Computed values

Calculations on non-crystalline HZO (Hf:Zr = 85:15) with r²SCAN (remark: a learned potential made the glass) yield a static dielectric constant of 19.6. Calculations on amorphous Al85Hf15 oxide with r2SCAN+rVV10 (remark: a learned potential made the glass) yield a density of 4.466 g/cm^3, an E-modulus of 161 GPa, a mean cation coordination number of 4.94, a mean bond length of 1.873 angstrom and a formation energy per atom of -3.30 eV atom⁻¹. With r2SCAN+D3, we obtain for non-crystalline gallium-germanium-antimony-selenium (12 at.% Ga, 23 at.% Ge, 24 at.% Sb and 41 at.% Se) (remark: a learned potential made the glass) a formation energy per atom of -0.170 eV atom⁻¹. With r2SCAN with HSE06's shift, we obtain for non-crystalline Al22.2Ti14.8O63 (remark: a learned potential made the glass) a calculated Eg (Tauc) of 4.20 eV and a refractive index at a wavelength of 633 nm of 2.001. With r2SCAN+rVV10, we obtain for non-crystalline In15.4Sn12.7Ga9.4O62.5 (remark: a learned potential made the glass) a density of 6.434 g/cm^3, an E-modulus of 120 GPa, a mean cation coordination number of 5.49, a mean bond length of 2.071 angstrom and a formation energy per atom of -1.82 eV atom⁻¹. Calculations on non-crystalline Ta19.3Al9.5Te2.9O68.3 with r2SCAN+rVV10 (remark: a learned potential made the glass) yield a density of 6.279 g/cm^3, an E-modulus of 89.9 GPa, a mean cation coordination number of 5.13, a mean bond length of 1.917 angstrom and a formation energy per atom of -2.90 eV atom⁻¹. Calculations on amorphous Ge44Sb20Se36 with r2SCAN with HSE06's shift (remark: a learned potential made the glass) yield a refractive index at a wavelength of 1550 nm of 4.104. With r²SCAN, we obtain for non-crystalline Si36.8O42.3N20.9 (remark: a learned potential made the glass) a formation energy per atom of -2.193 eV atom⁻¹. Calculations on non-crystalline Bi14.5La10.6W6.7Te3.5O64.7 with r2SCAN+rVV10 (remark: a learned potential made the glass) yield a density of 6.938 g/cm^3, an E-modulus of 44.4 GPa, a mean cation coordination number of 5.56, a mean bond length of 2.263 angstrom and a formation energy per atom of -2.25 eV atom⁻¹. With r2SCAN+rVV10, we obtain for non-crystalline Al24.9Zr10Nb2.2O62.9 (remark: a learned potential made the glass) a density of 4.094 g/cm^3, an E-modulus of 149 GPa, a mean cation coordination number of 5.22, a mean bond length of 1.933 angstrom and a formation energy per atom of -3.32 eV atom⁻¹. With r²SCAN, we obtain for amorphous Al39Hf26Sr19Si16 oxide (remark: a learned potential made the glass) a static dielectric constant of 11.8. Calculations on non-crystalline Zr25Sr4.8Ta4.4O65.8 with r2SCAN with HSE06's shift (remark: a learned potential made the glass) yield a calculated Eg (Tauc) of 5.04 eV and a refractive index at a wavelength of 633 nm of 2.115.